Simulation summary

MoNb3Ti4N4 (I4mm, No. 107) by BEEF-vdW (remark: doubtful: the cell and its end members may not have kept one structure) → energy of mixing from TiMoN and TiNbN in the P4/nmm structure 57.16 meV/atom
Mo3NbTi4N4 (I4mm, No. 107) by AM05 (remark: doubtful: it includes the strain energy of another functional's geometry) → energy of mixing from TiMoN and TiNbN in the P4/nmm structure 29.99 meV/atom